Computed values

| Crystal | Symmetry | System | Functional | Remark | Result |
|---|---|---|---|---|---|
| Rh in place of one Si atom 0.6 Å below the Co/Si-terminated CoSi(100) surface | - | - | rev-vdW-DF2 | this method missed its lab check on pure metals; the clean slab may be magnetic | ΔE_sub (Rh from Rh(s), Si to Si(s)) 1.66 eV |
| C | Fd-3m | Hf on C's site, charge +1, spin 1/2, about Cs symmetry, nucleus: C with 4 C at 1.49 to 1.58 Å and 1 Hf at 2.54 Å, 1.49 Å from the atom with the most spin, mean of 2 alike | DD-PBE0 on HSE06 geometries | - | A_iso(¹³C) -5.92 MHz; axial component b of the carbon-13 hyperfine tensor (A∥ = a + 2b) 3.05 MHz; spin density integrated over the atom's Voronoi cell 0.017 electrons |